crystal & space group & method & surface energy [J/m2] \\
\hline
Cd$_3$Zn$_{12}$MnSe$_{16}$(110) surface & I$\bar{4}$3m & r2SCAN meta-GGA & 0.4 \\